First-principles data

Compound	System	Method	Remark	Solute segregation energy to the free surface of WSi<sub>2</sub>, substitutional bulk reference, most favourable site on either fracture surface (negative favours segregation) [eV]
Al on the Si site at the (103)[010] symmetric tilt grain boundary in C11b WSi<sub>2</sub>	one solute atom per 1.00 nm²	r²SCAN	not checked against measurements	0.10